r²SCAN+rVV10//rev-vdW-DF2 run on reaction Al(CH3)2Cl* → Al(CH3)Cl* + CH3* on Al/Ir-terminated IrAl(110) precovered with 2.9 CH2CHCH2 per nm², 1.02 nm² cell (remark: the same calculation in rev-vdW-DF2 missed its lab check on clean surfaces' barriers; no saddle, and the path may rise further) finished: Ea along the proposed path (from the adsorbed reactant) = 0.43 eV, maximum energy along the proposed reaction path, relative to the gas-phase reactant = -1.69 eV
DFT-LDA run on 6-layer WSe2 in AbA BcB AbA CaC AbA BcB stacking, sites lettered from the bottom, anions in capitals (remark: not checked against measurements) finished: VB edge position relative to E_vac on the upper side = -5.114 eV, conduction band edge with respect to the vacuum level above the slab = -4.174 eV
r²SCAN+rVV10 run on hydroxylated (0001) surface of α-Al2O3 at a bridging OH coverage of 15.3 nm⁻², band of the Al-O stretch of OH bonded to two Al (mixed with the bend of OH bonded to two Al; one mode per cell) at the reacting site after the step O-H* + (O)2HfCl2* → (O)3HfCl* + HCl (earlier: HfCl4 binds at O-H and loses Cl as HCl, then the grafted group loses Cl as HCl to another O-H), 1.4 nm² cell (remark: the product may have lower forms; less sure, as it couples to atoms that were held) finished: proportion of the band due to the named motion = 52 %
LAK on r²SCAN geometries run on amorphous Ga-Zn oxide (Ga:Zn = 1:5), O atom (bonded to 1 Ga and 3 Zn at 1.90 to 2.13 Å), defect-free, quenched sample 7 (remark: such values missed their lab check; a learned potential made the glass) finished: ¹⁷O NMR quadrupolar coupling parameter C_Q = -3.69 MHz